Simulation summary

Task: estimate the r2SCAN + dilute-defect thermodynamics result for Al5W [P6322] (0.2 at.% excess Al) (remark: this method missed its lab check on diffusion in compounds; a lower path may exist; may depend on the cell's size).
Answer: effective activation energy for W interstitial-mediated diffusion in the basal plane at 300 °C (formation + migration) 8.74 eV